First-principles data

Ga2AlSbAs2 in C2 by PBEsol => E_form -0.3 eV atom⁻¹